Simulation summary

OH-terminated amorphous SiO$_2$ (4.1 OH nm⁻²), iodoethane adsorbed, cell footprint 1.45 nm² by r²SCAN+rVV10 (remark: one patch of a glass that a learned potential made; the slab has a lower form) → shortest distance from the molecule's I to the surface's H 2.71 Å, net Bader charge of the adsorbed molecule 0.07 e